the study of a defect (r2SCAN, along one configuration coordinate) predicts that Lu on the Hf site (LuHf) in Sr2HfO4 (P42/ncm) has a FWHM of the defect emission band at 300 K of 0.61 eV and a defect Huang-Rhys factor S of 11.3.
RPBE gives the (12-31) surface of Ca2Co12P7 (P-6) a RPBE adsorption energy of O of -0.659 eV.
r2SCAN+rVV10, against HSE06's band edges predicts that an interstitial O atom (O_i) in ordered Mg0.2Cd0.8Se (I-4) has an EC − ED of 1.70 eV, an acceptor energy level EA measured from the top of the valence band of 1.54 eV and a deepest defect energy level (above the VBM or below the CBM, whichever is closer) of 0.40 eV.
DFT (r2SCAN) gives MgMnAlS4 (Imma) a net spin moment of 0.57 Bohr magnetons per atom.